AuCuBa₂ (P6₃/mmc) / DFT (PBEsol) / density of states within about 0.4 eV of the Fermi level 0.762 states/eV per atom / shear modulus (Hill average) 8.36 GPa / Young's modulus (Hill average) 21.95 GPa / elastic constant C11 47.82 GPa / elastic constant C12 21.55 GPa / elastic constant C13 9.23 GPa
PtW (Pmma) / HISS / density of states within about 0.4 eV of the Fermi level 0.341 states/eV per atom / shear modulus (Hill average) 187.7 GPa / Young's modulus (Hill average) 477.7 GPa / highest zone-centre vibration of the computed cell 200.9 cm⁻¹ / Poisson's ratio (Hill average) 0.272 / longitudinal speed of sound in a polycrystal 5.341 km/s
PdSc (Pm3̄m) / DFT-LDA / density of states within about 0.4 eV of the Fermi level 0.714 states/eV per atom
Pd₂CaGeAs (Fmm2) / rVV10 / density of states within about 0.4 eV of the Fermi level 0.481 states/eV per atom
Pd₄In₃Ca (Im3̄m) / mBEEF / density of states within about 0.4 eV of the Fermi level 0.404 states/eV per atom
MoSi5Sn6 (P3m1) / WC / density of states within about 0.4 eV of the Fermi level 0.264 states/eV per atom / spin polarisation near the Fermi level 17.07 % / largest spin moment on one atom 1.706 μB
Sn₄Re (I4/mmm) / LDA+SOC / density of states within about 0.4 eV of the Fermi level 0.494 states/eV per atom
InAg₈Au₂Sb (C2/m), at 10 GPa / DFT (PBEsol) (remark: doubtful) / density of states within about 0.4 eV of the Fermi level 0.231 states/eV per atom
Ti₂MgO₄ (Cmcm) / DFT (PBEsol) / density of states within about 0.4 eV of the Fermi level 0.397 states/eV per atom / highest zone-centre vibration of the computed cell 640.3 cm⁻¹
AlRh₃ (P4/mbm), on the lattice of Pd3Al / WC / density of states within about 0.4 eV of the Fermi level 0.982 states/eV per atom
CuSrAs (P6̄m2) / HSE06 hybrid DFT / density of states within about 0.4 eV of the Fermi level 0.095 states/eV per atom
AlIr₂Sr₂Si (P4mm) / LAK / density of states within about 0.4 eV of the Fermi level 0.447 states/eV per atom